Calculated properties

RbLiCdTe2 (space group I-4m2), on the lattice of RbLiMgTe2 by HSE06 → calculated smallest direct gap 2.240 eV
Ba2SeH2 (space group P-3m1) by r2SCAN+D4 → hole mass (harmonic mean over directions) 0.710 m_e